| crystal | space group | case | theory | result | lab value |
|---|---|---|---|---|---|
| Zr36Ni11BiN12 (zirconium nickel bismuth nitride) | Pm | - | DFT-r2SCAN | average volume per atom 16.7 Å³/atom | - |
| AgAl7BiCu15Ga8Te32 | P-4 | - | HSEsol | calculated Eg 1.39 eV | - |
| Ti20S21 (titanium sulfide) | Imm2 | - | r2SCAN+rVV10 | net spin moment 0.00 μ_B/atom | - |
| Cl2H6Li3O6Sb | R-3m | - | DFT-HSE06 | calculated direct gap Eg^dir 5.03 eV | - |
| Mg3InTe4 (magnesium indium telluride) | Pm-3m | - | DFT-r2SCAN | average volume per atom 27.5 Å³/atom | - |
| Be3B2O3N2 | R3m | - | DFT-HSE06 | calculated direct gap Eg^dir 8.16 eV | - |
| RhZr2Te6 (rhodium zirconium telluride) | P-3m1 | - | DFT-r2SCAN | formation energy from the elements -0.84 eV per atom | - |
| B5Ba10CuN12 | C2/m | - | r2SCAN+rVV10 | calculated Eg 1.34 eV | - |
| yavapaiite-type BaO8P2Ti | - | - | DFT-r2SCAN | average volume per atom 13.9 Å³/atom | - |
| CuNa2O8S2 | C2/m | - | r2SCAN+U+rVV10 | density 3.05 g/cm³; energy relative to competing phases 18 meV atom⁻¹ | - |
| As6O26Sr10 | P-6 | - | r2SCAN+rVV10 | self-trapped hole (STH) binding energy 1.53 eV; ε_STH − ε_VBM 2.99 eV | - |
| ordered Zr0.25Ti0.75O2 | C222 | (101) facet | DFT-r2SCAN | surface energy 0.79 J/m² | - |
| Ge4Li10O20SiSr5 | P1 | - | DFT-HSE06 | calculated direct gap Eg^dir 5.95 eV | - |
| GaAl2Sb3 (gallium aluminum antimonide) | Cc | - | r2SCAN+rVV10 | average volume per atom 28.9 Å³/atom | - |
| Ta2Ru2SnTe (tantalum ruthenium tin telluride) | I-42d | - | DFT-r2SCAN | electronic contribution to the dielectric constant from r2SCAN 18.29 | - |
| KBa3Cu3P3 | R3m | - | r2SCAN+rVV10 | compression modulus 32 GPa | - |
| Ge4Hg10Te20Ti | I-4 | - | r2SCAN+rVV10 | net spin moment 0.00 μ_B/atom | - |
| BCu2InS4 | I-4 | - | r2SCAN+rVV10 | net spin moment 0.00 μ_B/atom | - |
| Cd2Al2C (cadmium aluminum carbide) | R-3m | (01-12) facet | DFT-r2SCAN | electron work function 4.15 eV | - |
| Hf31RuO64 (hafnium ruthenium oxide) | Cm | - | DFT-r2SCAN | average volume per atom 11.2 Å³/atom | - |
| rock-salt CaSe | Fm-3m | - | DFT-HSE06 | calculated direct gap Eg^dir 4.01 eV; calculated band gap in the presence of spin-orbit coupling 2.81 eV | smallest direct gap = 4.9 eV (NaCl structure, 2 K, at X), band gap = 3.85 eV (NaCl type, single crystal, 2 K, indirect, X conduction band to Gamma valence band) |
| Er3NiRhSi4 | P-6 | neutral Er vacancy, Er-rich | r2SCAN+rVV10 | formation enthalpy 4.86 eV | - |
| Ni5Ge3 (nickel germanide) | I4/mmm | - | DFT-r2SCAN | formation energy from the elements -0.07 eV per atom | - |
| HfTi2O6 (hafnium titanium oxide) | I41/amd | - | DFT-r2SCAN | calculated Eg 2.54 eV | - |